Simulation summary

formula  symmetry  theory  result
SnCdRh$_{3}$Ca  P3m1  GGA-PBE  magnetization M 0.0 μB per atom
LiPt2Zn  Fm-3m  r²SCAN  E$_{form}$ -0.6 eV per atom